r²SCAN-D4//ωB97X-D3(BJ) gives Ni(CO)⁻ formation through loss of neutral PF3 in DEA to gaseous Ni(CO)(PF3) (remark: not checked against measurements) a thermochemical threshold energy at 0 K of 1.06 eV.
rev-vdW-DF2 gives Si-terminated HfSi(210) (unit cell with b < c < a) with an adsorbed layer of CN (slab cell with a surface area of 1.07 nm²) (remark: not checked against measurements; at best metastable in rev-vdW-DF2; lies above a mixture of thinner and denser layers in rev-vdW-DF2) a mean formation energy per adsorbate (8.4 per nm², against CH4(g), NH3(g) and H2(g)) of 2.52 eV.
r²SCAN+rVV10 gives the etch step (*O)SiF3 + HF(g) → *OH + SiF4(g) (HF breaking the last Si-O back bond; once the site has reacted with 2 HF) on α-cristobalite SiO2(101) with 4.9 F per nm² (1.63 nm² cell) (remark: charges from the smooth valence density) a Bader charge of the reacting Si atom at the transition state of 3.29 e, a Bader charge of the reacting O atom at the transition state of -1.56 e, a Bader charge of the reacting F atom at the transition state of -0.79 e and a Bader charge of the reacting H atom at the transition state of 0.70 e.
rev-vdW-DF2 gives a 6-atom Al cluster on Si(111), with one CH3 on each top Si atom (lowest form found, unreacted with the surface) (remark: the same calculation in r2SCAN+rVV10 missed its lab check; may include a change of the surface itself) an energy to detach one atom as an isolated adatom of 2.72 eV.
optB88-vdW//rev-vdW-DF2 gives bond cleavage in Mo(NH3)Cl2* yielding Mo(NH3)Cl* and Cl* on the Mo/N-terminated (001) facet of β-phase Mo2N (remark: the same calculation in rev-vdW-DF2 missed its lab check) an activation barrier from the adsorbed reactant of 0.45 eV.
optB88-vdW//rev-vdW-DF2 gives the reaction Mo((CH3)3CN)2(N(CH3)2)2* + O* → Mo(CH3C(CH2)(CH3)N)((CH3)3CN)(N(CH3)2)2* + OH* on Mo(321) (remark: the same calculation in rev-vdW-DF2 missed its lab check) an activation barrier from the separately adsorbed reactants of 1.93 eV.
HSE06 on r²SCAN+rVV10 geometries gives aluminum- and vanadium-doped TiO2 anatase (1 Al and 1 V in place of titanium in 8 formula units) (lowest-energy config. found, stress σ = 0) (remark: the same calculation in r2SCAN+rVV10 missed its lab check; these methods wrongly put other TiO2 phases below rutile) an energy relative to the rutile phase of -43.6 meV per formula unit.
DFT (PBEsol) gives the band of the bend of OH bonded to three Zn (the higher in wavenumber of 2 such; one mode per cell) at the reacting site after the step O-H* + MoO2Cl2 → O-MoO2Cl* + HCl on hydroxylated wurtzite ZnO(0001), with 5.6 bridging OH per nm² (1.1 nm² cell) (remark: not checked against measurements; the slab has an unscreened polarization field; the product may have lower forms; rough, from few k-points) an infrared intensity (per cell, summed over both in-plane directions) of 43 km/mol.